Simulation summary

DD-PBE0 gives a-InGaZnO4 with interstitial O (site relaxing to an O–O peroxide dimer in the 0 charge state, with neighbors Ga at 1.94 Å and In at 2.21 Å on one end, In at 2.10 Å and Zn at 2.17 Å on the other) (remark: a learned potential made the glass; not checked against measurements, and a related check on crystals missed; a single hole may be bound too weakly; one site in one model) a transition level below conduction band (0/-1) of 1.26 eV, a transition level below conduction band (-1/-2) of 2.06 eV, a transition level above valence band (0/-1) of 2.07 eV and a transition level above valence band (-1/-2) of 1.27 eV.